Calculated properties

Calculations on the (10-12) facet of hexagonal PPt6Sn2 (P-62m) with r2SCAN yield a WF of 4.75 eV.

With r²SCAN+rVV10, we obtain for the (11-22) facet of hexagonal AuBaBi (P-6m2) a WF of 3.46 eV.

With r²SCAN+rVV10, we obtain for the (211) facet of cubic La2P (Fm-3m) a WF of 2.76 eV.

Calculations on the (103) facet of tetragonal CeRh2Si2 (I4/mmm) with PBE yield a WF of 3.77 eV.

Calculations on the (01-12) surface of Au3P2 (R-3m) with r2SCAN yield a WF of 5.09 eV.

With PBE, we obtain for the (0001) facet of trigonal Ni9S10 (P-3m1) (spin polarization neglected) a WF of 5.63 eV.

Calculations on the (110) facet of orthorhombic hafnium diantimonide (HfSb2) (Pnnm) with r2SCAN yield a WF of 4.62 eV.

Calculations on the (100) facet of tetragonal MgSi2Yb2 (P4/mbm) with r²SCAN+rVV10 yield a WF of 3.85 eV.